Simulation summary

We ran HSE03 on the (101) surface of IrRh4Al5 [P4/mmm] (11.7 Å film) and found that its computed band gap is 0.00 eV.